Computed values

1. ordered HfS0.5Se0.5Te (P3m1, trigonal), P3m1 ordered phase, 30% dissimilar pairs: optB88-vdW (remark: doubtful: it includes the strain energy of another functional's geometry) energy relative to the P3m1 order with 20% unlike pairs 6.703 meV/atom
2. InGaSc2N4 (P3m1), P3m1 order with 40% unlike pairs: MACE-MPA-0 (machine-learned potential) energy relative to the P3m1 order with 20% unlike pairs -9.188 meV/atom
3. Cd2HgZnTe4 (P3m1), P3m1 order with 40% unlike pairs: Stillinger-Weber (force field) energy relative to the P3m1 order with 20% unlike pairs 0.023 meV/atom
4. ordered W0.5Mo0.5SiC2 (P3m1, trigonal), P3m1 ordered phase, 30% dissimilar pairs: WC (remark: doubtful: it includes the strain energy of another functional's geometry) energy relative to the P3m1 order with 20% unlike pairs 60.23 meV/atom
5. ordered Mg0.25Hg0.25Zn0.5S (P3m1, trigonal), P3m1 ordered phase, 30% dissimilar pairs: WC (remark: doubtful: it includes the strain energy of another functional's geometry) energy relative to the P3m1 order with 20% unlike pairs 0.955 meV/atom
6. ordered Mg0.5Cd0.25Zn0.25Te (P3m1, trigonal), P3m1 ordered phase, 40% dissimilar pairs: DFT-r2SCAN (remark: doubtful: it includes the strain energy of another functional's geometry) energy relative to the P3m1 order with 20% unlike pairs 1.916 meV/atom
7. ordered WS1.5Te0.5 (P-6m2, hexagonal), P3m1 ordered phase, 15% dissimilar pairs: DFT (LDA) energy relative to the P3m1 order with 20% unlike pairs 5.947 meV/atom
8. Ge2SbGaTe5 (P3m1), P3m1 order with 30% unlike pairs: PET-OMat-S (machine-learned potential) (remark: doubtful: it includes the strain energy of another functional's geometry) energy relative to the P3m1 order with 20% unlike pairs -3.975 meV/atom
9. Ge2BiGaTe5 (P3m1), P3m1 order with 10% unlike pairs: MACE-MPA-0 (machine-learned potential) (remark: doubtful: it includes the strain energy of another functional's geometry) energy relative to the P3m1 order with 20% unlike pairs 11.56 meV/atom
10. InGaAl2Sb4 (P3m1), P3m1 order with 40% unlike pairs: PBEsol+D3(BJ) (remark: doubtful: it includes the strain energy of another functional's geometry) energy relative to the P3m1 order with 20% unlike pairs -1.639 meV/atom
11. ordered HgS0.5Se0.25Te0.25 (P3m1, trigonal), P3m1 ordered phase, 40% dissimilar pairs: PET-OMat-S+D3(BJ) (machine-learned potential) energy relative to the P3m1 order with 20% unlike pairs -0.368 meV/atom
12. ordered Mg0.5Cd0.25Zn0.25O (P3m1, trigonal), P3m1 ordered phase, 10% dissimilar pairs: DFT-r2SCAN energy relative to the P3m1 order with 20% unlike pairs 5.154 meV/atom